ThTiO4 (space group I41/a), (110) surface / DFT-r2SCAN / surface energy: 1.26 J/m²
CdIn2SiP4 (101) surface (space group I-42m, no. 121) / r²SCAN+rVV10 / surface energy: 1.06 J/m²
Ta2Co2GeSi (112) surface (space group I-42d, no. 122), no spin / DFT-r2SCAN (remark: may be polar) / surface energy: 2.65 J/m²
Ca2PdO3 (001) surface (space group Immm, no. 71) / DFT-r2SCAN / surface energy: 0.98 J/m²
tin(II) sulfide (SnS) (space group P213, no. 198), (201) face / r²SCAN+rVV10 / surface energy: 0.46 J/m²
Cu2CdGe3S8 (01-15) surface (space group R-3m, no. 166), another cut / DFT-r2SCAN (remark: may be polar) / surface energy: 0.44 J/m²
Ca2Cu2Ga (310) surface (space group Immm, no. 71) / DFT-PBEsol / surface energy: 0.92 J/m²
CsLaIr4Ge2Si2 (space group P4mm), (001) surface / DFT-r2SCAN / surface energy: 0.31 J/m²
BaTh2S4 (space group Cmcm), (130) surface / DFT-r2SCAN / surface energy: 0.64 J/m²
SrCa2N2 (100) surface (space group C2/m, no. 12) / DFT-r2SCAN (remark: may be polar) / surface energy: 0.85 J/m²
ZrSnO4 (111) surface (space group P2/c, no. 13) / DFT-PBEsol / surface energy: 1.18 J/m²
niobium subcarbide (Nb2C) (space group P-3m1, no. 164), (01-13) face / DFT-r2SCAN / surface energy: 2.79 J/m²
Ca2Bi2O7 (space group P3121), (10-13) surface / DFT-r2SCAN (remark: may be polar) / surface energy: 1.03 J/m²
Ti2RuOs (311) surface (space group Fm-3m, no. 225) / DFT-r2SCAN / surface energy: 3.29 J/m²
MgRuB2 (112) surface (space group Pnma, no. 62) / DFT-r2SCAN / surface energy: 1.84 J/m²
La5Y3O12 (space group P1), (031) surface / DFT-r2SCAN / surface energy: 1.05 J/m²
Ag13Zn2 (12-1) surface (space group P-1, no. 2) / DFT-r2SCAN / surface energy: 0.92 J/m²
GaAsO3 (010) surface (space group C2/c, no. 15) / r²SCAN+rVV10 / surface energy: 0.75 J/m²
CsAgZrTe2S (010) surface (space group P21/m, no. 11) / r²SCAN+rVV10 / surface energy: 0.49 J/m²
Mg2HgSe3 (33-1) surface (space group Cc, no. 9) / r²SCAN+rVV10 / surface energy: 0.51 J/m²
BaLaBiZnO6 (011) surface (space group Pc, no. 7) / DFT-r2SCAN (remark: may be polar) / surface energy: 1.03 J/m²
PtIn (space group P213), (201) surface / DFT-r2SCAN / surface energy: 1.12 J/m²
hexagonal InGaO3 (10-11) surface / DFT-r2SCAN / surface energy: 1.42 J/m²
Li5IrPd4In6 (331) surface (space group F-43m, no. 216) / r²SCAN+rVV10 / surface energy: 1.09 J/m²